Simulation summary

Calculations on interstitial H near the interface of amorphous Al2O3 on SnO(001) (0.2 Å into SnO from interface 1, charge +1 configuration bonded to 1 O, charge -1 configuration bonded to 1 Sn) with TASK (remark: one site in one model; shallow levels aren't counted) yield a charge state with minimum formation energy at the SnO VBM of 1 e and a most stable defect charge when the Fermi energy is at the bottom of the SnO conduction band of -1 e.